Simulation summary

With rev-vdW-DF2, we obtain for HCO adsorbed on the MeCp-precovered Rh(211) surface (1.7 MeCp/nm²) (1.78 nm² cell) (remark: the layer rearranges into a lower form than its reference) a sum of net atomic Bader charges over the adsorbate of -0.33 e, a work function change upon adsorption, ΔΦ of 0.01 eV and an upper end of the adsorbate's harmonic vibrational spectrum of 2810 cm-1.
Calculations on H3PO4-promoted Si–N hydrolysis of the silicon nitride model cluster SiF3-NHSiF3 in water (3 further explicit waters, etchant at 1 mol/L, associative path) with ωB97M-V/C-PCM//B3LYP-D4 (remark: this method missed its lab check; the change with temperature is unreliable; ωB97M-V's Si-N barriers are far below those from measured etch rates) yield a log10 of the reaction rate per bond in 1/s from the Eyring equation at 80 °C with 1 M etchant of 4.1 and a log10 of the reaction rate per bond in 1/s from the Eyring equation at 160 °C with 1 M etchant of 3.5.
Calculations on the reaction H2O(g) + Cl* → OH* + HCl(g) (exchange with a surface group; the molecule's H atom bonds to the surface group's Cl atom, and the rest of the molecule stays on the surface) at a surface In atom on H-terminated InN(0001) apart from the reaction site (H on three top atoms in four, a neighbouring In bears H, 1.30 nm² cell) with HSE06-D3(BJ)//r2SCAN+rVV10 (remark: not checked against measurements) yield an adsorption energy before reaction, E(adsorbed) − E(separated) of -1.35 eV and an E_rxn (separated products vs. separated reactants) of 0.83 eV.
Calculations on the V_O-Nb_Hf associate in monoclinic hafnium oxide (charge -1, spin 1, on the O site with 4 Hf at a mean 2.20 Å, about C1 symmetry, nucleus: Hf with 6 O at 2.00 to 2.27 Å, 3.28 Å from the atom with the most spin) with r2SCAN on HSE06 geometries yield a N↑ − N↓ in the atom's Voronoi cell of -0.005 electrons.
Calculations on Zn-doped Ir Σ5 (310)[001] symmetric tilt grain boundary (fcc) (most stable site, one solute atom per 0.94 nm²) with r2SCAN yield a r_min(Zn–Ir) measured from the solute of 2.72 Å, a net Bader charge of the Zn solute of 0.69 e and a zinc solute atomic volume from Voronoi analysis of 17.0 Å³.
With detailed balance with unit sticking on rev-vdW-DF2, we obtain for CH3C(CH2)CH3 on θ-CuAl2(101), Al/Cu termination (remark: this method missed its lab check on binding energies) a log10(k_des/s⁻¹) at 200 °C of 11.3, a log10(k_des/s⁻¹) at 300 °C of 12.0 and a log10(k_des/s⁻¹) at 400 °C of 12.4.
Calculations on CHCHNH surface species on a Ni2Al3(10-11) slab with aluminum termination with rev-vdW-DF2 yield a sum of net atomic Bader charges over the adsorbate of -1.58 e, a work function change upon adsorption at one adsorbate per 1.21 nm² of -0.33 eV and an upper end of the adsorbate's harmonic vibrational spectrum of 3428 cm-1.
Calculations on the Ni(CH3)Cl adsorbate on Ni(111) with rev-vdW-DF2 yield a Ni–Cl bond distance in the adsorbate of 2.17 Å.
Calculations on the elementary step Al(CH2CHCH2)(CH3)* + * → Al(CH2CHCH2)* + CH3* on Al-terminated NiAl(100) with r2SCAN+rVV10//rev-vdW-DF2 (remark: the same calculation in rev-vdW-DF2 missed its lab check) yield an activation barrier relative to the adsorbed reactant of 0.23 eV.
Calculations on the breaking of the Sc-O bond in a cluster model of Sc2O3, Sc(OH)2(H2O)-OSc(OH)2(H2O), on reaction with F⁻ in the aqueous phase (3 further explicit waters, etchant at 1 mol/L, a path on which the metal first binds the new group) with PBE0-D3(BJ)/SMD//B3LYP-D4 (remark: this method missed its lab check; includes the metal's uptake of water; the metal may hold too few waters; forms with a further bridge, which can be much lower, were left out) yield a ΔG(separated reactants → reactant complex) at 25 °C of -35.8 kJ mol⁻¹, a G(TS1) − G(separated reactants) for Sc–F formation at 25 °C of -6.6 kJ mol⁻¹, a Gibbs energy of the Sc–O cleavage/H-transfer transition state TS2 at 25 °C relative to the reactants at infinite separation of -31.0 kJ mol⁻¹ and a G(product complex) − G(separated reactants) at 25 °C of -38.0 kJ mol⁻¹.
With r2SCAN, we obtain for an O atom (neighbours Ga at 1.85 Å (which has 4 O), Ga at 1.86 Å (4 O), Zn at 2.10 Å (3 O); 3.36 Å from the defect) at an O vacancy (charge 0; the missing O was bonded to 2 Ga and 1 Zn; nearest metals Ga at 1.6 Å, Zn at 1.7 Å, Ga at 2.8 Å, Zn at 3.0 Å and Ga at 3.2 Å) in a-GaZnO (Ga:Zn = 1:1) (remark: not checked against measurements; a learned potential made the glass; with the core hole its sign may differ) an initial-state ΔBE(O 1s) vs. the O mean in the defect-free film of -0.34 eV and an O 1s binding energy shift in the initial-state approximation, relative to the same atom without the defect of -0.35 eV.
With LC-ωPBE-D3(BJ)/SMD//B3LYP-D4, we obtain for acid hydrolysis of the Mo–O bond in the MoO3 cluster model MoO2(OH)-OMoO2OH by aqueous H3O⁺ (4 further explicit waters, etchant at 1 mol/L, hydrolysis) (remark: this method missed its lab check; the metal has fewer neighbors than in many solids, so may react far more easily than its film; the metal may hold too few waters; ωB97M-V's barriers on metals are below measured ones; forms with a further bridge, which can be much lower, were left out) a Gibbs free energy barrier at 25 °C (largest rise from the reactants or any preceding minimum) of 48.2 kJ mol⁻¹ and a log10 of the reaction rate per bond in 1/s from the Eyring equation at 25 °C with 1 M etchant of 4.4.
Calculations on the reaction H2O(g) → OH* + H* (dissociative adsorption) at facing atoms of two dimer rows (bare Si and bare Si) on clean Si(001)-(2×1) surface (2.36 nm² cell) with transition-state theory on RPBE//r2SCAN+rVV10 (remark: r2SCAN+rVV10 missed its lab check on barriers; a state with two lone dangling bonds may have a lower, spin-polarized form) yield a log10 of the barrier-crossing rate in s⁻¹ per vacant site from the gas phase at 400 °C and 1 Torr of 0.3, a log10 of the barrier-crossing rate in s⁻¹ per vacant site from the gas phase at 600 °C and 1 Torr of 0.8, a log10 of the barrier-crossing rate in s⁻¹ per vacant site from the gas phase at 800 °C and 1 Torr of 1.2, a log10 of the barrier-crossing rate in s⁻¹ per vacant site from the gas phase at 1000 °C and 1 Torr of 1.5, a log10 k for the surface reaction of the adsorbed reactant (k in s⁻¹, 400 °C) of 8.0 and a log10 k for the surface reaction of the adsorbed reactant (k in s⁻¹, 600 °C) of 9.1.
Calculations on a Ga atom (bonded to 4 O at 1.81 to 1.86 Å) in a-InGaO (In:Ga = 2:1) (defect-free, quenched sample 5) with r2SCAN (remark: such values missed their lab check; a learned potential made the glass) yield a ⁷¹Ga quadrupole coupling constant (C_Q) of 18.1 MHz and a quadrupolar asymmetry of 0.33.
Calculations on gaseous MgCp(NEt2) (name: (cyclopentadienyl)(diethylamido)magnesium) with ωB97M-V//ωB97X-D3(BJ) (remark: not checked against measurements) yield an IP_vert of 7.01 eV and an adiabatic ionization potential of 6.76 eV.
With r2SCAN, we obtain for an O atom (bonded to 3 In; 3.17 Å from the defect) at an O vacancy holding two H (charge +2; as one H on metal and a hydroxyl; the missing O was bonded to 1 In, 1 Ga and 1 Zn; nearest metals Ga at 1.7 Å, In at 2.3 Å, Zn at 2.4 Å, In at 3.3 Å and Zn at 3.4 Å) in amorphous 2:1:2 indium-gallium-zinc oxide (remark: such values missed their lab check; a learned potential made the glass) a ¹⁷O C_Q of 3.35 MHz and a quadrupolar asymmetry of 0.73.
Calculations on the transition state of the gas-phase protolysis Al(CH3CH(CH3)O)(CH3)2 + N2H4 → Al(CH3CH(CH3)O)(NH2NH)(CH3) + CH4 (singlet path) with ωB97X-D3(BJ) yield a length of the developing hydrogen–carbon bond of 1.42 Å and a Mayer's bond order for the nascent hydrogen-carbon bond of 0.45.
Calculations on the reaction Cu(Cp)* → Cu* + (Cp)* on Al/Cu-terminated η2-CuAl(001) (axes b < c < a) with rev-vdW-DF2 (remark: this method missed its lab check) yield an activation barrier relative to the adsorbed reactant of 0.45 eV.
With LAK ΔSCF on r2SCAN geometries, we obtain for an In atom (neighbours O at 2.15, 2.20, 2.21, 2.21 and 2.45 Å; H at 1.83 Å; nearest metal In at 3.00 Å; 1.83 Å from the defect) at an O vacancy holding two H (charge 0; as two H on metals; the missing O was bonded to 1 In and 2 Ga; nearest metals Ga at 1.8 Å, In at 2.2 Å, Ga at 2.4 Å, Ga at 3.4 Å and Ga at 3.8 Å) in amorphous 2:3:1 indium-gallium-zinc oxide (remark: not checked against measurements; a learned potential made the glass) an In 3d binding energy relative to the average for indium in the defect-free film of 0.15 eV.
Calculations on the reaction O-SiH2Me* + O3 → O-SiH2(OOOMe)* (oxidant's insertion; following O-H* + SiH3Me → O-SiH2Me* + H2; the grafted Si is bonded to one O of the surface) on α-cristobalite SiO2(101) surface with a single-silanol density of 4.9 nm⁻² (1.63 nm² cell) with r2SCAN+rVV10 yield a new Si-O bond length in the product of 1.68 Å and a new C-O bond length in the product of 1.43 Å.
With r2SCAN+rVV10, we obtain for an O vacancy near the interface of SiO2 on the polar faces of Al0.25Ga0.75N (5.9 Å into the amorphous SiO2 from interface 1, the metal face, (0001), of Al0.25Ga0.75N against SiO2, total charge 0, reaction: among the atoms of Si-Si + H2, a step that breaks H-H and forms Si-H and Si-H) (remark: one path at one site in one model; may include a change elsewhere in the stack; the reactants have a lower arrangement; not checked against measurements) an energy of reaction (final minus initial state) of -2.82 eV.
With PBE0-D3(BJ)//ωB97X-D3(BJ), we obtain for gas-phase silyl group transfer between SiF4 and SiHCl3 producing SiCl3SiF3 and HF (remark: not checked against measurements) a molar reaction enthalpy ΔrH at T = 298 K of 149.8 kJ mol⁻¹.
Calculations on an O atom (bonded to 3 Ga; 2.21 Å from the defect) at interstitial H (charge -1; as a hydroxyl; nearest metals Ga at 2.4 Å, Ga at 2.6 Å, Ga at 2.8 Å, Ga at 2.8 Å and Ga at 2.9 Å) in amorphous Ga2O3 with r2SCAN (remark: such values missed their lab check; a learned potential made the glass; metals trap two of the electrons) yield a ¹⁷O C_Q of 4.72 MHz and a quadrupolar asymmetry of 0.07.
Calculations on B on C's site next to S on C's site in C (Fd-3m) (charge 0, spin 1/2, about Cs symmetry, nucleus: S with 3 C at 1.70 to 1.76 Å and 1 B at 1.72 Å, part of the defect and with the most spin) with DD-PBE0 on HSE06 geometries (remark: the sign means little, as η is near 1) yield a ³³S nuclear quadrupole coupling constant of 16.6 MHz.
With LAK with a full core hole on r2SCAN geometries, we obtain for an O atom (neighbours Zn at 1.92 Å (which has 3 O), Zn at 1.95 Å (4 O), Zn at 2.01 Å (4 O), Zn at 2.20 Å (4 O)) in amorphous Ga-Zn oxide (Ga:Zn = 1:5) (defect-free, quenched sample 2, 1 eV broadening, energy scale calibrated to ZnO's measured peak) (remark: such values missed their lab check; a learned potential made the glass) an O K-edge XANES onset energy at σ = 0.25 Mb of 531.69 eV, a centre of gravity of the oxygen K-edge X-ray absorption spectrum over 528–548 eV of 538.33 eV, a photon energy of the 1st of 3 absorption maxima at the oxygen K edge of 532.8 eV, a photon energy of O K-edge absorption peak 2 of 3 of 536.9 eV and an O K-edge absorption peak energy (3rd of 3 peaks) of 542.0 eV.
With PBE0-D3(BJ)/SMD//B3LYP-D4, we obtain for the aqueous cleavage of the Si-N bond of Si(NHSiH3)F2-NHSiH3 (a cluster model of silicon nitride) by two HF (3 further explicit waters, etchant at 1 mol/L, its parts already together, an alternative to the lowest path found, associative path) (remark: this method missed its lab check; rough, as a constrained structure stands in for a saddle; ωB97M-V's Si-N barriers are far below those from measured etch rates) a Gibbs free energy barrier at 25 °C (largest rise from the reactants or any preceding minimum) of 45.7 kJ mol⁻¹.
Calculations on Y migration by the vacancy mechanism in Ti2N (P42/mnm) (on Ti's site, paired with a vacancy of Ti) with RPBE on r2SCAN geometries (remark: the same calculation in r2SCAN missed its lab check) yield a Q at fixed vacancy concentration of 1.96 eV.
With r2SCAN+rVV10, we obtain for the band of the O-H stretch of OH bonded to two Al (the higher in wavenumber of 2 such; 2 modes per cell) at the reacting site before the step O-H* + HfBr4 → O-HfBr3* + HBr on hydroxylated α-Al2O3(0001), with 15.3 bridging OH per nm² (1.4 nm² cell) a mean length of the bonds involved in the stretch of 0.957 Å and a k∥ (Cartesian, interatomic, along the bond) of 51.1 eV/Å².
Calculations on the (110) surface of TaN (Fm-3m) (15.5 Å slab, a cut that shares one atomic plane's atoms between the two sides, with N outermost on one side and Ta on the other, reconstructed in a cell of 3.11 × 8.79 Å, on the side cut with Ta outermost, for the Ta atom 0.40 Å below the outermost atom) with r2SCAN (remark: in r2SCAN the structure is unstable, or nearly so, even before it's strained; may depend on the slab's thickness; r2SCAN probably overstates the clean faces' magnetism; the clean faces are a reconstruction, which may need heat to form; the slab may have begun to change phase, so it may depend on the thickness; the slab has begun to turn into another phase) yield a Bader effective charge Q of 1.45 e and a nearest Ta–N separation of 1.97 Å.
With HSE06, we obtain for a Si dangling bond (backed by two Si and one Ge, a model of the Pb1 centre) with added H near the interface of SiO2 on pseudomorphic Si0.5Ge0.5(001) with the in-plane lattice constant of Si (1.0 Å into the Si0.5Ge0.5 from interface 1) (remark: one site in one model; a lower structure may be missing; this method missed its lab check) a H binding energy (positive if bound) relative to interstitial H 8.4 Å into Si0.5Ge0.5, Fermi level at the Si0.5Ge0.5 VBM of 2.38 eV, a hydrogen binding energy (> 0 if bound) relative to the interstitial 8.4 Å within Si0.5Ge0.5, EF at mid-gap of Si0.5Ge0.5 of 2.48 eV and a binding energy (bound if positive) versus interstitial H at a depth of 8.4 Å in Si0.5Ge0.5, Fermi energy at the CBM of Si0.5Ge0.5 of 1.89 eV.
Calculations on a C atom (bonded to 3 C, and to Pd of the surface) of intact adsorbed Ru(EtCp)2 on adsorbate-free Pd(111) (coverage 0.95 per nm²) with PBEsol ΔSCF on r2SCAN+rVV10 geometries (remark: its lab check passed, but had no case like this; partly dissociated, with a bond stretched by over 18%) yield a C 1s BE (vs. EF, one-point calibration to experiment) of 284.17 eV.
With r2SCAN, we obtain for monoclinic (P21/c) HfO2 with Y on 6.25% of the cation sites and Nb on 6.25% of the cation sites (clamped to the polar phase's (001) plane at +2% biaxial strain, in its own lowest orientation, one quasi-random Hf28Y2Nb2O64 cell) (remark: not checked against measurements) a relative energy with respect to the ferroelectric Pca2_1 film of -84.3 meV per formula unit.